{"compound": "cleavage of the Si–H bond in the SiH(GeH3)F–H cluster model of SiGe by OH⁻ in aqueous solution", "system": "3 additional explicit water molecules, 1 M etchant, associative pathway, not the lowest path found", "method": "ωB97M-V/C-PCM//B3LYP-D4", "remark": "this method missed its lab check; rough, as a constrained structure stands in for a saddle", "Gibbs free energy barrier at 25 °C (largest rise from the reactants or any preceding minimum) [kJ/mol]": 57.4}